Simulation summary

trigonal In$_{3}$NPAs (P3m1, #156), neutral N vacancy, pure-element reservoirs, 24-atom supercell
functional: LAK
remark: doubtful: it includes the strain energy of another functional's geometry
ΔE$_{f}$: 0.48 eV

hexagonal SrMg$_{2}$ (P6$_{3}$/mmc, #194), neutral Mg vacancy (site 1 of 2), 36-atom simulation cell, Mg-rich chemical potentials
functional: DFT-LDA
ΔE$_{f}$: 0.94 eV

monoclinic KLaTi$_{2}$O$_{6}$ (Cm, #8), neutral O vacancy (site 2 of 4), pure-element reservoirs, 30-atom supercell
functional: vdW-DF-C09
remark: doubtful: it includes the strain energy of another functional's geometry
ΔE$_{f}$: 5.52 eV

B27 TiSi, neutral Si vacancy, 32-atom simulation cell, Si-rich chemical potentials
functional: DFT (PBEsol)
ΔE$_{f}$: 3.03 eV